First-principles data

- Ge4PdSr2Zn3 in P-4m2, no. 115: r²SCAN ε′(633 nm) -0.88, dielectric loss factor ε″ at 633 nm wavelength 8.3
- MnPd4Sn in C2/m, 119Sn Mössbauer spectrum: r²SCAN Sn IS vs. CaSnO3 or SnO2 1.42 mm/s, quadrupole splitting ΔE_Q of Sn 0.32 mm/s, V_zz(Sn) -3.48 ×10²¹ V/m², tin electric field gradient (EFG) asymmetry parameter 0.78
- AcCoIrO6 in P312, no. 149: r2SCAN+U electron band mass 3.60 m0
- K4(H2P2O7)2·H2O in C2/c: r2SCAN shifted to the HSE06 gap optical absorption edge at 1 μm⁻¹ (direct transitions only) 7.95 eV, calculated onset energy in excess of the band gap E_g 0.83 eV, optical absorption edge at 10 μm⁻¹ (direct transitions only) 8.98 eV, direct-transition absorption coefficient α(589 nm) 0.00 per μm, theoretical maximum power conversion efficiency of a 0.5 μm thick solar cell from direct absorption 0.0 %